DFT results

monoclinic CuO3S (space group #12); HSE06+D3(BJ); calculated E_LUMO − E_HOMO 2.590 eV; largest single-site spin moment (m_max) 0.727 μB
arsenopyrite-type RhP2 (space group P21/c), (100) surface, 10.6 Å film; SCAN+rVV10 (remark: doubtful: it includes the strain energy of another functional's geometry); surface energy 1.42 J m⁻²
TeO2 (space group Fdd2), (010) surface, 10.6 Å film; hybrid DFT (HSE06); surface energy 0.42 J m⁻²
cubic Nb3Al2C (niobium aluminum carbide) (space group #213), (001) surface, thickness t = 3.5 Å; DFT (LDA) (remark: doubtful); work function φ 4.12 eV
FrLiPo (space group P4/nmm); HSE12s+SOC; me* 0.13 m_0
ScSbO4 (space group C2/c), neutral Sc vacancy, 24-atom cell; mTASK; total magnetic moment per cell 3 μB; largest single-site spin moment (m_max) 0.696 μB
rhombohedral HfNb2Cr2N5 (hafnium niobium chromium nitride) (space group #160), Mo substituting for Cr (Mo_Cr) (site 1 of 2), substituted fraction x = 1/8; DFT-PBEsol; energy of substitution 0.16 eV
hexagonal CaMg3 intermetallic (space group #194); DFT (r2SCAN); ΔHf -0.04 eV per atom
Ta5Nb4Pt (space group P4/mmm), (101) surface, 9.6 Å film; hybrid DFT (HSE06) (remark: doubtful: it includes the strain energy of another functional's geometry); surface energy 2.69 J m⁻²
HfRhAs (hafnium rhodium arsenide), slab model of the (10-10) surface, thickness ≈ 11 Å, indices referred to the ordered cell, Cr substituted for the outermost Hf; hybrid DFT (HSE06); work function φ 4.41 eV
orthorhombic La3NiPt2Sn2Zn (space group #38); DFT-PBEsol; min. optical phonon freq. at Γ (imag. as negative) 67.86 1/cm
Ti2W (space group I4/mmm); DFT-PBEsol; DOS near EF (about ±0.4 eV) 1.532 states/eV per atom
tetragonal Pt2Cu3 intermetallic (space group #123), Fe substituting for Cu (Fe_Cu) (site 2 of 4), 16.7% Fe-doped; DFT-PBEsol; DOS near EF (about ±0.4 eV) 0.648 states/eV per atom; spin polarization around the Fermi energy -6.63 %; total magnetic moment per cell 3.591 μB; largest single-site spin moment (m_max) 2.987 μB
Cs2NaLi3As2 (space group Pm), neutral Li vacancy (next to 3 As, 1 Li and 2 Na), 32-atom cell, from the pure elements; DFT-PBEsol; defect formation enthalpy ΔHf 1.08 eV
tetragonal Sr2PdGa10 intermetallic (space group #139); DFT (LDA); DOS near EF (about ±0.4 eV) 0.289 states/eV per atom
trigonal Y2Pt4InGa intermetallic (space group #164), (10-10) surface, thickness t = 3.8 Å; hybrid DFT (HSE06); calculated band gap Eg 0.00 eV